First-principles data

- beta-trisilicon tetranitride, complex of the N vacancy and the Si vacancy, in its lowest form at each charge: HSE06 (remark: not checked against measurements) Fermi level above E_V at which the stable charge state changes between -1 and -3, for a hydrostatic volume change of -1.5% 2.494 eV, Fermi level above E_V at which the stable charge state changes between -1 and -3, for a hydrostatic volume change of +1.5% 2.339 eV, (-1/-3) charge transition level above the VBM at -2% biaxial strain in the (001) plane 2.509 eV, (-1/-3) charge transition level above the VBM at +2% biaxial strain in the (001) plane 2.265 eV, defect level E(-1/-3) − E_v in the most stable orientation, uniaxially stressed along [100] to -1% strain 2.454 eV, defect level E(-1/-3) − E_v in the most stable orientation, uniaxially stressed along [100] to +1% strain 2.390 eV
- 4H-carborundum, Cl-on-C substitution, in its lowest form at each charge: HSE06 (remark: the spin is unsure; not checked against measurements) Fermi level above E_V at which the stable charge state changes between +2 and +1, for a hydrostatic volume change of -1.5% 2.160 eV, Fermi level above E_V at which the stable charge state changes between +2 and +1, for a hydrostatic volume change of +1.5% 2.134 eV, (+2/+1) charge transition level above the VBM at -2% biaxial strain in the (001) plane 2.112 eV, (+2/+1) charge transition level above the VBM at +2% biaxial strain in the (001) plane 1.981 eV, defect level E(+2/+1) − E_v in the most stable orientation, uniaxially stressed along [100] to -1% strain 2.076 eV, defect level E(+2/+1) − E_v in the most stable orientation, uniaxially stressed along [100] to +1% strain 2.089 eV
- diamond cubic elemental silicon, Cu in an interstitial position, in its lowest form at each charge: HSE06 Fermi level above E_V at which the stable charge state changes between +1 and 0, for a hydrostatic volume change of -1.5% 1.023 eV, Fermi level above E_V at which the stable charge state changes between +1 and 0, for a hydrostatic volume change of +1.5% 1.050 eV, (+1/0) charge transition level above the VBM at -2% biaxial strain in the (001) plane 0.877 eV, ε(+1/0) − E_VBM under [110] uniaxial stress at -1% strain 0.951 eV, ε(+1/0) − E_VBM under [110] uniaxial stress at +1% strain 0.992 eV